Computed values

We ran DFT (PBEsol) on a freestanding sheet of WS2 (+1.5% in-plane uniaxial strain perpendicular to the shortest lattice vector) and found that its E_strain is 2.902 meV/atom and its uniaxial membrane stress (negative in compression) is 2.140 N/m.

When Bi5AsSe3Te3 (P3m1) ((0001) plane strained biaxially by +3%, remaining dimensions unchanged) is calculated with GFN1-xTB (tight binding), the E_strain is 18.77 meV/atom and the mean biaxial stress (tension positive) is 3.215 GPa.

When ordered Sn0.5Ge0.5O2 (Cmmm) (under uniaxial strain of +1% in the [100] direction) is calculated with rigid-ion Morse (force field), the E_strain is 1.221 meV/atom and the uniaxial stress σ (positive in tension) is 3.655 GPa.

When a freestanding sheet of Sb2S3 (ε_biax = -1.5% in plane) is calculated with MACE-MPA-0 (machine-learned potential), the E_strain is 1.782 meV/atom and the average in-plane stress (tensile positive) is -0.457 N/m.

When ZnSiO3 (C2/m) (-0.75% uniaxial strain along [010]) is calculated with rigid-ion Morse (force field) (remark: doubtful: it relaxed to a cell whose proportions differ from the given one's by over 8%), the E_strain is 0.331 meV/atom and the uniaxial stress σ (positive in tension) is -1.429 GPa.

We ran DFT (PBEsol) on SnGeBi2Te5 (Cm) (under uniaxial strain of +2.4% in the [100] direction) and found that its E_strain is 2.849 meV/atom and its uniaxial stress σ (positive in tension) is 1.183 GPa.

We ran DFT (PBEsol) on PbSiGe6 (Amm2) (under uniaxial strain of +0.8% in the [010] direction) and found that its E_strain is 0.775 meV/atom and its uniaxial stress σ (positive in tension) is 0.693 GPa.

When Cd4SSe2Te (Pmm2) (-1% uniaxial strain along [010]) is calculated with PET-OMAD-S (machine-learned potential), the E_strain is 0.389 meV/atom and the uniaxial stress σ (positive in tension) is -0.435 GPa.